DFT results

tetragonal TaNiAl2 [I-4m2] by DFT-LDA (remark: without LO-TO splitting) -> maximum zone-center phonon frequency (no LO-TO splitting) 384 1/cm
tetragonal FeCo2Ni [P4/mmm] by SevenNet-l3i5 (machine-learned potential) (remark: without LO-TO splitting) -> maximum zone-center phonon frequency (no LO-TO splitting) 348 1/cm
tetragonal ordered Ta0.5Nb0.5Ru [P4/mmm] by MACE-MPA-0 (machine-learned potential) (remark: without LO-TO splitting) -> maximum zone-center phonon frequency (no LO-TO splitting) 183 1/cm
monoclinic BiSb3Te6 [Pm] by MACE-MPA-0+D3(BJ) (machine-learned potential) (remark: without LO-TO splitting) -> maximum zone-center phonon frequency (no LO-TO splitting) 172 1/cm